formula, space group, system, theory, remark, result
NiAl, "Pm-3m, #221", "suspended 0.94 nm diameter [110]-oriented nanowire, 24-atom Al12Ni12 repeat unit, axial transport at 300 K", r2SCAN, not checked against measurements, ballistic conductance 7.80 G₀; ballistic electrical conductance divided by cross-section area 0.869 ×10¹⁵ S/m²; ratio of ballistic conductance per cross-sectional area to that of the bulk 0.845; conductivity relative to bulk at the same constant relaxation time 0.657
RhAl, Pm-3m, "free-standing 0.49 nm diameter [110] nanowire, 6 atoms per repeat, as Al3Rh3, 300 K, current along the wire", r2SCAN, not checked against measurements, G_ball (ΔE_F = -0.2 eV) 2.90 G₀; G_ball (ΔE_F = -0.1 eV) 1.27 G₀; G_ball (ΔE_F = +0.1 eV) 0.802 G₀; G_ball (ΔE_F = +0.2 eV) 1.77 G₀